{"compound": "3R-CuInO2(11-20) surface", "system": "9.9 Å thick layer", "method": "PBEsol", "electron affinity (EA) [eV]": 4.31}
{"compound": "ordered In0.5Ga0.5N(11-20) surface", "space_group": "P3m1", "system": "5.0 Å thick layer", "method": "PBE+D3(BJ)", "electron affinity (EA) [eV]": 4.46}
{"compound": "InGaAsSb(11-20) surface", "space_group": "R3m", "system": "6.4 Å thick layer", "method": "LDA", "electron affinity (EA) [eV]": 4.97}
{"compound": "InAl2P3(010) surface", "space_group": "Imm2", "system": "5.9 Å thick layer", "method": "PBE+D3(BJ)", "electron affinity (EA) [eV]": 5.22}
{"compound": "CuC2N2S2", "space_group": "P-1", "system": "two-dimensional crystal, layer count 1", "method": "PBE+D3(BJ)", "remark": "not the ground state", "electron affinity (EA) [eV]": 5.79}
{"compound": "Ga3AlAs2P2(010) surface", "space_group": "Cm", "system": "3.9 Å thick layer", "method": "PBEsol", "electron affinity (EA) [eV]": 3.79}
{"compound": "InTe", "space_group": "P6_3/mmc", "system": "two-dimensional crystal, layer count 1", "method": "HSE06", "electron affinity (EA) [eV]": 3.58}
{"compound": "Hf2Zr2Se5S3", "system": "sheet", "method": "PBE", "electron affinity (EA) [eV]": 5.13}
{"compound": "Ga2AlP2Sb", "system": "(11-20) slab, ~8 Å thick, indexed on the ordered crystal's axes, outermost Sb replaced by Bi", "method": "HSE06@PBE", "electron affinity (EA) [eV]": 3.71}
{"compound": "CdSe", "system": "(10-10) slab, thickness: approx. 11 Å", "method": "PBE", "electron affinity (EA) [eV]": 4.44}
{"compound": "In3GaAs2Sb2(010) surface", "space_group": "Cm", "system": "11.0 Å thick layer", "method": "PBEsol", "electron affinity (EA) [eV]": 4.20}
{"compound": "Ga4C3(11-20) surface", "space_group": "R-3m", "system": "6.7 Å thick layer", "method": "PBEsol", "electron affinity (EA) [eV]": 3.43}
{"compound": "α-quartz SiO2(0001) surface", "system": "5.5 Å thick layer", "method": "r2SCAN", "electron affinity (EA) [eV]": 4.75, "lab value": "SiO2 (amorphous): electron affinity 0.9 eV (298 K)"}
{"compound": "GeSe", "system": "two-dimensional crystal", "method": "r2SCAN", "electron affinity (EA) [eV]": 3.35}
{"compound": "ScGeSbTe4", "space_group": "R3m", "system": "two-dimensional crystal, layer count 1", "method": "rev-vdW-DF2", "remark": "doubtful", "electron affinity (EA) [eV]": 4.62}
{"compound": "vacancy-ordered double perovskite Rb2PdCl6", "space_group": "Fm-3m", "system": "(111) surface, 11.4 Å film", "method": "SCAN", "electron affinity (EA) [eV]": 5.37}